DFT results

[r2SCAN+rVV10] Mg(NO3)2·2H2O (P21/c, no. 14): phonon free energy Fph(50 K) = 158 meV/atom, phonon free energy Fph(100 K) = 156 meV/atom, phonon free energy Fph(200 K) = 149 meV/atom, phonon free energy Fph(298 K) = 136 meV/atom, phonon free energy Fph(600 K) = 69 meV/atom, phonon free energy Fph(1000 K) = -63 meV/atom
[r²SCAN] InAlN2 (Pmc21, no. 26): phonon free energy Fph(50 K) = 79 meV/atom, phonon free energy Fph(100 K) = 78 meV/atom, phonon free energy Fph(200 K) = 71 meV/atom, phonon free energy Fph(298 K) = 58 meV/atom, phonon free energy Fph(600 K) = -16 meV/atom, phonon free energy Fph(1000 K) = -167 meV/atom
[r2SCAN+rVV10] Cs2Ag2ZrTe4 (C222, no. 21): phonon free energy Fph(50 K) = 15 meV/atom, phonon free energy Fph(100 K) = 6 meV/atom, phonon free energy Fph(200 K) = -28 meV/atom, phonon free energy Fph(298 K) = -74 meV/atom, phonon free energy Fph(600 K) = -259 meV/atom, phonon free energy Fph(1000 K) = -564 meV/atom
[r²SCAN] CuHg2BSe4 (I-4, no. 82): phonon free energy Fph(50 K) = 30 meV/atom, phonon free energy Fph(100 K) = 24 meV/atom, phonon free energy Fph(200 K) = -1 meV/atom, phonon free energy Fph(298 K) = -37 meV/atom, phonon free energy Fph(600 K) = -189 meV/atom, phonon free energy Fph(1000 K) = -449 meV/atom
[r²SCAN] Ti6Al2C (Fm-3m, no. 225): phonon free energy Fph(50 K) = 46 meV/atom, phonon free energy Fph(100 K) = 44 meV/atom, phonon free energy Fph(200 K) = 31 meV/atom, phonon free energy Fph(298 K) = 9 meV/atom, phonon free energy Fph(600 K) = -99 meV/atom, phonon free energy Fph(1000 K) = -300 meV/atom
[r²SCAN] SrRh2Ge2 (I4/mmm): phonon free energy Fph(50 K) = 30 meV/atom, phonon free energy Fph(100 K) = 27 meV/atom, phonon free energy Fph(200 K) = 8 meV/atom, phonon free energy Fph(298 K) = -22 meV/atom, phonon free energy Fph(600 K) = -156 meV/atom, phonon free energy Fph(1000 K) = -394 meV/atom
[r2SCAN+rVV10] Ba4TeSeS2 (P2/m, no. 10): phonon free energy Fph(50 K) = 19 meV/atom, phonon free energy Fph(100 K) = 12 meV/atom, phonon free energy Fph(200 K) = -16 meV/atom, phonon free energy Fph(298 K) = -55 meV/atom, phonon free energy Fph(600 K) = -221 meV/atom, phonon free energy Fph(1000 K) = -501 meV/atom
[r²SCAN] Cu3AsSe2S2 (C2, no. 5): phonon free energy Fph(50 K) = 31 meV/atom, phonon free energy Fph(100 K) = 26 meV/atom, phonon free energy Fph(200 K) = 6 meV/atom, phonon free energy Fph(298 K) = -25 meV/atom, phonon free energy Fph(600 K) = -163 meV/atom, phonon free energy Fph(1000 K) = -406 meV/atom